{"formula": "alpha-GaN", "case": "Cu at an interstitial site, lowest-energy structure taken separately for each charge", "xc": "DD-r2SCAN", "remark": "not checked against measurements", "min eig(Pij), elastic dipole tensor, q = +1, EF − E_VBM = 0 (positive for expansion) [eV]": 11.1, "P2 (principal elastic dipole components ordered P1 ≤ P2 ≤ P3, positive = expansive), q = +1, EF = E_VBM [eV]": 15.1, "largest principal elastic dipole component, q = +1, Fermi level referenced to and set at the VBM (positive sign for lattice dilation) [eV]": 15.1}
{"formula": "ZrSiO4", "sg": "I41/amd", "case": "Y on Zr's site, in its lowest form at each charge", "xc": "HSEsol", "remark": "the supercell may bias an open shell's anisotropy; not checked against measurements", "min eig(Pij), elastic dipole tensor, q = +1, EF − E_VBM = 0 (positive for expansion) [eV]": 12.3, "P2 (principal elastic dipole components ordered P1 ≤ P2 ≤ P3, positive = expansive), q = +1, EF = E_VBM [eV]": 13.1, "largest principal elastic dipole component, q = +1, Fermi level referenced to and set at the VBM (positive sign for lattice dilation) [eV]": 18.1}